At the DFT (PBEsol) level, the band of the scissor of OH2 bonded to Mg (one mode per cell) at the reacting site before the step Mg-O-H* + HfCl4 → Mg-O-HfCl3* + HCl (earlier: MgCp2 binds at O-H and loses Cp as CpH, then H2O replaces the grafted group's Cp with OH, releasing CpH) on hydroxylated α-cristobalite SiO2(101) (single silanols, 4.9 OH/nm²) (1.6 nm² supercell) (remark: such values missed their lab check in r2SCAN+rVV10; other bonds also changed, which the equation doesn't show) shows a harmonic wavenumber of 1574 cm-1.

According to rev-vdW-DF2, the band of the rock of GeH3 bonded to Ge (2 modes per cell) at the reacting site after the step GeH4(g) → GeH3* + H* (at two bonded surface atoms (bare Ge and bare Ge)) on Si(110) surface with all other sites capped by H (1.3 nm² supercell) (remark: the product may have lower forms) has a harmonic wavenumber (intensity-weighted mean) of 451 cm-1.